DFT results

DFT (r2SCAN) run on LaAg2Zn10 in Fmmm finished: dNN(Zn–Zn) = 2.57 Å, dNN(Ag–Ag) = 2.62 Å, La–Zn nearest-neighbor distance = 3.24 Å
hybrid DFT (HSE06) run on NiRhRuO6 in No. 163 finished: computed VBM–CBM gap = 0.8 eV
r²SCAN+rVV10 run on KBi in No. 14 finished: average volume per atom = 39 A^3/atom
DFT (r2SCAN) run on Hf4Rh7Si6 in No. 229 finished: Rh–Si nearest-neighbor distance = 2.46 Å, Hf–Rh nearest-neighbor distance = 2.83 Å
DFT (r2SCAN) run on Cu2Ag3 in No. 12 finished: interband contribution to ε2 at 3 eV = 4.2, interband contribution to ε2 at 5 eV = 4.1
DFT (r2SCAN) run on AcMgIO6 in No. 149 finished: average QTAIM charge of Mg = 1.76 e, average QTAIM charge of Ac = 2.44 e, average QTAIM charge of I = 3.67 e, average QTAIM charge of O = -1.31 e
DFT (r2SCAN) run on CaNi2B2 in No. 15 finished: Re εr at 633 nm wavelength = -0.73, imaginary dielectric function ε2(633 nm) = 15
DFT (r2SCAN) run on Hf6AgAs2 in No. 189 finished: ρ × λ (worst axis) = 43.5 ×10⁻¹⁶ Ω m²
DFT (r2SCAN) run on ordered Rb0.2K0.8H in No. 12 finished: mean Rb Bader volume = 31.1 Å3, mean K Bader volume = 24.4 Å3, mean H Bader volume = 21.3 Å3
DFT (r2SCAN) run on Ca2MgZn6 in No. 164 finished: density of states at the Fermi level = 0.39 per eV per atom
DFT (r2SCAN) run on KNaPtP2 in No. 63 finished: linear pressure coefficient of Eg = -242 meV/GPa, computed dE_g/d ln V = 7.42 eV, computed rate of change of the minimum vertical gap with the natural logarithm of volume = 5.12 eV, bulk modulus B = 30.7 GPa
DFT (r2SCAN) run on Er3Os in No. 62 finished: average volume per atom = 25 A^3/atom
DFT (r2SCAN) run on CaYZnIn in No. 99 finished: interband contribution to ε2 at 0.5 eV = 44, interband contribution to ε2 at 0.75 eV = 27, interband contribution to ε2 at 1 eV = 19, interband contribution to ε2 at 1.25 eV = 15, interband contribution to ε2 at 1.5 eV = 15, interband contribution to ε2 at 2 eV = 21
r²SCAN+U run on Cr2UVO8 in Cmmm finished: effective density of states for holes at T = 300 K = 4.3e+19 per cm³, separation of the two highest valence bands in the VBM spin channel = 0.47 eV, separation of the valence-band edges of the two spin channels = 1.19 eV
DFT (r2SCAN) run on TiMnNi2Ir2Al2 in No. 115, Ir-193 Mossbauer data finished: Ir IS vs. Ir metal = 1.11 mm/s
DFT (r2SCAN) run on Li3Ce2PaS6 in C2/m finished: ρ × λ (worst axis) = 92.7 ×10⁻¹⁶ Ω m², transport spin polarization Pt = 57 %